{"compound": "LT-TiPtGe", "system": "+1.2% biaxial strain parallel to (110)", "method": "MS2", "hole mass (harmonic mean over directions) [m_e]": 0.644, "energy relative to the unstrained cell [meV/atom]": 4.058, "mean in-plane stress, positive in tension [GPa]": 2.959}
{"compound": "PbGe₂SeTe₂", "space_group": "I4/mmm, No. 139", "method": "LDA", "hole mass (harmonic mean over directions) [m_e]": 0.201}
{"compound": "AgC₂N₃", "space_group": "Cmcm, No. 63", "system": "+2% strain applied along the [001] axis", "method": "r²SCAN", "remark": "doubtful", "hole mass (harmonic mean over directions) [m_e]": 1.231}
{"compound": "CsKTeSe", "space_group": "P3m1, No. 156", "system": "fixed CsRbTeSe cell", "method": "GGA-PBEsol", "remark": "doubtful", "hole mass (harmonic mean over directions) [m_e]": 1.347}
{"compound": "Ba4Al6O12Se", "space_group": "I-43m", "method": "mBJ", "remark": "doubtful", "hole mass (harmonic mean over directions) [m_e]": 7.369}
{"compound": "HfS₂I₂", "space_group": "P-1, No. 2", "method": "r²SCAN+D3(BJ)", "hole mass (harmonic mean over directions) [m_e]": 1.479}
{"compound": "C₁₆H₈N₂", "space_group": "P-1, No. 2", "method": "LDA", "hole mass (harmonic mean over directions) [m_e]": 2.906}
{"compound": "AgCN", "space_group": "R3m, No. 160", "system": "+1% biaxial strain parallel to (11-20)", "method": "r²SCAN+D3(BJ)", "remark": "doubtful: it relaxed to a cell whose proportions differ from the given one's by over 8%", "hole mass (harmonic mean over directions) [m_e]": 1.391, "energy relative to the unstrained cell [meV/atom]": 2.103, "mean in-plane stress, positive in tension [GPa]": 2.057}
{"compound": "C9H9NO2", "space_group": "P-1", "system": "+2.4% biaxial strain in the (001) plane", "method": "rVV10", "remark": "doubtful", "hole mass (harmonic mean over directions) [m_e]": 7.539}
{"compound": "CuPS₃", "space_group": "P4₂/mnm, No. 136", "method": "GAM", "hole mass (harmonic mean over directions) [m_e]": 1.534}
{"compound": "Au2I4BrCl", "space_group": "Pm", "method": "GGA-PBEsol", "remark": "doubtful", "hole mass (harmonic mean over directions) [m_e]": 0.587}
{"compound": "C₈H₁₂O₄", "space_group": "P-1, No. 2", "system": "pressurized to 8 GPa", "method": "optB88-vdW", "hole mass (harmonic mean over directions) [m_e]": 2.033}